* Ca2SnO4 (Pbam), -3% biaxial strain in the (001) plane: rigid-ion Morse (force field) lowest optical phonon frequency at Γ (imaginary shown as negative) 98.32 cm⁻¹
* In2O3 (Pbcn), -3% biaxial strain in the (010) plane: DFT (PBEsol) lowest optical phonon frequency at Γ (imaginary shown as negative) 94.60 cm⁻¹
* LaAl2Si2 (P-3m1), +2% isotropic strain within the (0001) plane: HISS lowest optical phonon frequency at Γ (imaginary shown as negative) 137.4 cm⁻¹
* K2NaBi (P63/mmc), -3% isotropic strain within the (0001) plane: hybrid DFT (HSE06) lowest optical phonon frequency at Γ (imaginary shown as negative) 33.19 cm⁻¹
* CuInAl3GaSe8 (R3m): SevenNet-0 (machine-learned potential) lowest optical phonon frequency at Γ (imaginary shown as negative) 53.20 cm⁻¹
* Pt3S8 (R-3): SevenNet-0 (machine-learned potential) (remark: doubtful: it relaxed to a cell whose proportions differ from the given one's by over 8%) lowest optical phonon frequency at Γ (imaginary shown as negative) 39.39 cm⁻¹
* VWCo2Sb2 (P-4m2): DFT (PBEsol) lowest optical phonon frequency at Γ (imaginary shown as negative) 95.46 cm⁻¹
* HfZrTi2S8 (P3m1), -3% uniaxial strain along [11-20]: r2SCAN+D3(BJ) lowest optical phonon frequency at Γ (imaginary shown as negative) 20.93 cm⁻¹
* Rb2CdF2Br2 (I4/mmm): r2SCAN+D3(BJ) lowest optical phonon frequency at Γ (imaginary shown as negative) 47.44 cm⁻¹, ⟨ε_∞⟩ 2.769, mean long-wavelength refractive index 1.664, linear birefringence (e-ray index minus o-ray index) 0.084
* open-framework silicon (Si24): GFN1-xTB (tight binding) lowest optical phonon frequency at Γ (imaginary shown as negative) 46.53 cm⁻¹
* TaPd (P4/nmm), +3% isotropic strain within the (001) plane: HISS lowest optical phonon frequency at Γ (imaginary shown as negative) 137.8 cm⁻¹
* BaSr2CoSi2O8 (P-3m1): DFT (r2SCAN) lowest optical phonon frequency at Γ (imaginary shown as negative) 45.04 cm⁻¹
* NaRa2O6Cl (Fm-3m): hybrid DFT (HSE06) lowest optical phonon frequency at Γ (imaginary shown as negative) 96.46 cm⁻¹
* Co2PtPdSi2 (P4mm), +2.25% uniaxial deformation along [110], cell otherwise fixed: DFT (PBEsol) lowest optical phonon frequency at Γ (imaginary shown as negative) 86.81 cm⁻¹
* BaB2ZrS3O3 (P1): DFT (r2SCAN) lowest optical phonon frequency at Γ (imaginary shown as negative) 83.22 cm⁻¹, ⟨ε_∞⟩ 4.546, mean long-wavelength refractive index 2.132
* Mg4ZnS3Se2 (R3m), -0.5% isotropic strain within the (0001) plane: DFT (PBEsol) lowest optical phonon frequency at Γ (imaginary shown as negative) 33.58 cm⁻¹, ⟨ε_∞⟩ 4.831, mean long-wavelength refractive index 2.198, linear birefringence (e-ray index minus o-ray index) -0.048
* Au2POF5 (Imm2), at the lattice parameters of Ag2POF5: SevenNet-0 (machine-learned potential) lowest optical phonon frequency at Γ (imaginary shown as negative) -111.8 cm⁻¹
* Be2Zn3CdSe2Te4 (C2), -2% uniaxial deformation along [100]: DFT (r2SCAN) lowest optical phonon frequency at Γ (imaginary shown as negative) 45.77 cm⁻¹
* Cd2Sn2SSe3 (Pmm2), at the lattice parameters of Pb2Sn2SSe3: DFT (PBEsol) lowest optical phonon frequency at Γ (imaginary shown as negative) -121.2 cm⁻¹
* D019 Fe3Sn, +1.2% isotropic strain within the (0001) plane: DFT (r2SCAN) lowest optical phonon frequency at Γ (imaginary shown as negative) 95.01 cm⁻¹
* BeCu2I4 (I-42m): GFN1-xTB (tight binding) lowest optical phonon frequency at Γ (imaginary shown as negative) 55.00 cm⁻¹
* NbRh3 (Pm-3m), -2% isotropic strain within the (111) plane: hybrid DFT (HSE06) lowest optical phonon frequency at Γ (imaginary shown as negative) 144.5 cm⁻¹
* ordered NbW0.5Mo0.5 (Pmmm): DFT (LDA) lowest optical phonon frequency at Γ (imaginary shown as negative) 160.7 cm⁻¹
* NbWTiC3 (Cm): PET-OMAD-S (machine-learned potential) lowest optical phonon frequency at Γ (imaginary shown as negative) 180.9 cm⁻¹
* HfVGa (P4/nmm): DFT (PBEsol) lowest optical phonon frequency at Γ (imaginary shown as negative) 93.71 cm⁻¹
* Rb2AuAgTe2 (C2/m): DFT (PBEsol) lowest optical phonon frequency at Γ (imaginary shown as negative) 11.53 cm⁻¹, ⟨ε_∞⟩ 5.329, mean long-wavelength refractive index 2.308
* K2ZnPbO4 (P2/m): DFT (PBEsol) lowest optical phonon frequency at Γ (imaginary shown as negative) 86.36 cm⁻¹
* NiCu3In2 (P-3m1), +1.2% isotropic strain within the (10-10) plane: DFT (PBEsol) lowest optical phonon frequency at Γ (imaginary shown as negative) 76.21 cm⁻¹
* TiRu2IrAl2 (Cmmm): DFT (PBEsol) lowest optical phonon frequency at Γ (imaginary shown as negative) 122.4 cm⁻¹, electron-phonon coupling constant λ 0.225, electronic MFP λ_e (T = 300 K) 17.54 nm
* In2Al2SbAs3 (P-4m2), -0.75% uniaxial deformation along [001]: DFT (r2SCAN) lowest optical phonon frequency at Γ (imaginary shown as negative) 39.64 cm⁻¹
* yttrium borate (Pnma): DFT (PBEsol) (remark: doubtful: it relaxed to a cell whose proportions differ from the given one's by over 8%) lowest optical phonon frequency at Γ (imaginary shown as negative) -749.6 cm⁻¹, ⟨ε_∞⟩ 4.300, mean long-wavelength refractive index 2.074
* wurtzite gallium nitride: GFN1-xTB (tight binding) lowest optical phonon frequency at Γ (imaginary shown as negative) 97.19 cm⁻¹